Calculated properties

Compound  Case  Theory  ¹⁴N A-tensor eigenvalue of smallest magnitude [MHz]  Intermediate-magnitude principal value of the ¹⁴N hyperfine tensor [MHz]  ¹⁴N hyperfine A-tensor eigenvalue with the largest absolute value [MHz]  Core-polarization contribution to the ¹⁴N isotropic hyperfine coupling constant [MHz]
c-boron nitride  carbon-for-nitrogen substitution next to a boron vacancy defect (C_N–Vac_B), charge -1, spin 1/2, about Cs symmetry, nucleus: N with 4 B at 1.56 to 1.59 Å, 2.48 Å from the atom with the most spin, mean of 2 alike  HSE  3.58  3.60  9.43  -1.78